## orthorhombic MnNiGe (space group Pnma)
PBEsol+DMFT results
largest local d moment surviving at long times in the paramagnet: 2.856 μ_B
maximum equal-time d-shell moment: 3.174 μ_B

## L12 CrPt3, In(Cr) center, 1/8 substitution
PBEsol+DMFT results
largest local d moment surviving at long times in the paramagnet: 3.634 μ_B
maximum equal-time d-shell moment: 3.854 μ_B

## CsCl-type cobalt monosilicide, Au(Co) center, x_Au = 6.25%
PBEsol+DMFT results
largest local d moment surviving at long times in the paramagnet: 0.258 μ_B
maximum equal-time d-shell moment: 1.326 μ_B

## hexagonal PdAuO2 (space group P63/mmc), Pd(Au)^{0} center, 32 atoms per supercell
PBEsol+DMFT results
largest local d moment surviving at long times in the paramagnet: 0.631 μ_B
maximum equal-time d-shell moment: 1.292 μ_B

## trigonal CoRe2O8 (space group P-3m1), 2D form, 1-layer
PBEsol+DMFT results
largest local d moment surviving at long times in the paramagnet: 2.786 μ_B
maximum equal-time d-shell moment: 2.838 μ_B

## rhombohedral LaIrNi2(11-20) (space group R3m), 4.2 Å thick layer
PBEsol+DMFT results
largest local d moment surviving at long times in the paramagnet: 0.500 μ_B
maximum equal-time d-shell moment: 1.052 μ_B
quasiparticle mass enhancement 1/Z: 2.054

## cubic TiMnRhGe(1 1 0) (space group F-43m), 6.3 Å thick layer
PBEsol+DMFT results
largest local d moment surviving at long times in the paramagnet: 2.918 μ_B
maximum equal-time d-shell moment: 3.221 μ_B

## rhombohedral WMoSSe3 (space group R3m)
PBEsol+DMFT results
largest local d moment surviving at long times in the paramagnet: 0.000 μ_B
maximum equal-time d-shell moment: 1.750 μ_B

## trigonal TiMo2VS8 (space group P3m1), Sc(Mo) center (site 1 of 2), 1/6 substitution
PBEsol+DMFT results
largest local d moment surviving at long times in the paramagnet: 0.520 μ_B
maximum equal-time d-shell moment: 1.826 μ_B

## MnIrPtGa (space group I-4m2), neutral Ga vacancy, 32-atom cell
PBEsol+DMFT results
largest local d moment surviving at long times in the paramagnet: 3.773 μ_B
maximum equal-time d-shell moment: 3.907 μ_B

## Tb2Ni2Sn (space group P4/mbm)
PBEsol+DMFT results
largest local d moment surviving at long times in the paramagnet: 0.037 μ_B
maximum equal-time d-shell moment: 0.994 μ_B
quasiparticle mass enhancement 1/Z: 1.118

## Ti3RhZn2 (space group P4mm), (110) surface, 4.4 Å film
PBEsol+DMFT results
largest local d moment surviving at long times in the paramagnet: 0.494 μ_B
maximum equal-time d-shell moment: 1.777 μ_B
quasiparticle mass enhancement 1/Z: 1.331

## hexagonal Sc3RuGa2Al3 (space group P-62m)
PBEsol+DMFT results
largest local d moment surviving at long times in the paramagnet: 0.062 μ_B
maximum equal-time d-shell moment: 1.422 μ_B
quasiparticle mass enhancement 1/Z: 1.030

## tetragonal Rh12CoNi3 (space group P4/mmm)
PBEsol+DMFT results
largest local d moment surviving at long times in the paramagnet: 1.059 μ_B
maximum equal-time d-shell moment: 1.766 μ_B

## monoclinic Ta2Nb9 (space group C2/m)
PBEsol+DMFT results
largest local d moment surviving at long times in the paramagnet: 0.145 μ_B
maximum equal-time d-shell moment: 1.743 μ_B
quasiparticle mass enhancement 1/Z: 1.099

## TiCo (space group Pnma), (100) surface, 5.2 Å film
PBEsol+DMFT results
largest local d moment surviving at long times in the paramagnet: 0.192 μ_B
maximum equal-time d-shell moment: 1.670 μ_B
quasiparticle mass enhancement 1/Z: 1.294

## rhombohedral BiFeO3 (bismuth ferrite) (space group R-3), Zn(Bi) center, 1/8 substitution
PBEsol+DMFT results
largest local d moment surviving at long times in the paramagnet: 4.731 μ_B
maximum equal-time d-shell moment: 4.756 μ_B

## TaV2Ge2 (space group P4/mbm)
PBEsol+DMFT results
largest local d moment surviving at long times in the paramagnet: 0.290 μ_B
maximum equal-time d-shell moment: 1.878 μ_B
quasiparticle mass enhancement 1/Z: 1.259

## monoclinic MnPt2Cu6 (space group C2/m)
PBEsol+DMFT results
remark: not the ground state
largest local d moment surviving at long times in the paramagnet: 3.707 μ_B
maximum equal-time d-shell moment: 3.833 μ_B

## orthorhombic ZnVO3 (space group Pnma)
PBEsol+DMFT results
largest local d moment surviving at long times in the paramagnet: 0.849 μ_B
maximum equal-time d-shell moment: 1.567 μ_B
quasiparticle mass enhancement 1/Z: 3.425

## monoclinic indium vanadate (space group C2/m), Nb(In) center (site 2 of 2), 1/4 substitution
PBEsol+DMFT results
largest local d moment surviving at long times in the paramagnet: 0.909 μ_B
maximum equal-time d-shell moment: 1.583 μ_B

## WC-type niobium nitride (space group P-6m2), Mo(Nb) center, 1/18 substitution
PBEsol+DMFT results
largest local d moment surviving at long times in the paramagnet: 0.067 μ_B
maximum equal-time d-shell moment: 1.641 μ_B

## cubic FeRhCoGa(1 1 0) (space group F-43m), 6.2 Å thick layer
PBEsol+DMFT results
largest local d moment surviving at long times in the paramagnet: 2.805 μ_B
maximum equal-time d-shell moment: 2.950 μ_B

## CoNi3CuAl5 (space group P4mm), Zn substituting for Ni (site 1 of 3), 1 in 12
PBEsol+DMFT results
largest local d moment surviving at long times in the paramagnet: 0.270 μ_B
maximum equal-time d-shell moment: 1.330 μ_B

## SrFeCoSi2 (space group I-4m2), (100) surface, 9.9 Å film
PBEsol+DMFT results
largest local d moment surviving at long times in the paramagnet: 1.662 μ_B
maximum equal-time d-shell moment: 2.138 μ_B

## TaMn4Al3 (space group P4/mmm)
PBEsol+DMFT results
largest local d moment surviving at long times in the paramagnet: 2.567 μ_B
maximum equal-time d-shell moment: 2.954 μ_B

## Ti2CrCo (space group Fm-3m)
PBEsol+DMFT results
largest local d moment surviving at long times in the paramagnet: 0.651 μ_B
maximum equal-time d-shell moment: 2.006 μ_B

## YMnSiN, (100) film, about 7 Å thick (on the ordered crystal's own axes), with Ni for the outermost Mn
PBEsol+DMFT results
largest local d moment surviving at long times in the paramagnet: 1.498 μ_B
maximum equal-time d-shell moment: 2.360 μ_B

## cubic Mg3NiO4 (space group Pm-3m), Fe(Ni) center, 1/8 substitution
PBEsol+DMFT results
largest local d moment surviving at long times in the paramagnet: 3.817 μ_B
maximum equal-time d-shell moment: 3.839 μ_B

## hexagonal Y6NiSn2 (space group P-62m), Pb(Sn) center, 1/6 substitution
PBEsol+DMFT results
largest local d moment surviving at long times in the paramagnet: 0.050 μ_B
maximum equal-time d-shell moment: 1.037 μ_B

## orthorhombic Mn2Co3Al (space group Cmmm)
PBEsol+DMFT results
largest local d moment surviving at long times in the paramagnet: 3.230 μ_B
maximum equal-time d-shell moment: 3.458 μ_B

## rhombohedral Ba6Ni5O15 (space group R32), Pd(Ni) center (site 2 of 3), 1/5 substitution
PBEsol+DMFT results
largest local d moment surviving at long times in the paramagnet: 1.915 μ_B
maximum equal-time d-shell moment: 1.943 μ_B